Computed values

formula, system, method, remark, 0 K thermochemical limit for the reaction [eV]
the gas-phase dissociative electron attachment e⁻ + Ni(OH)(Me-amd) → Ni(Me-amd)⁻ (rearranged) + OH, "Me-amd: N,N'-dimethylacetamidinato", B2GP-PLYP-D3(BJ)//ωB97X-D3(BJ), not checked against measurements; lacks the spin-orbit correction, 3.05
the gas-phase dissociative electron attachment e⁻ + As(SH)2 → As(SH)⁻ + SH, -, ωB97M-V//ωB97X-D3(BJ), not checked against measurements, 1.22
the gas-phase dissociative electron attachment e⁻ + AlH3 → AlH2⁻ + H, -, r2SCAN-D4//ωB97X-D3(BJ), not checked against measurements, 2.48
gas-phase dissociative electron attachment e⁻ + Co(CO)2(NO)(NCMe) → Co(CO)(NO)(NCMe)⁻ + CO, NCMe: acetonitrile, B2GP-PLYP-D3(BJ)//ωB97X-D3(BJ), not checked against measurements, 1.03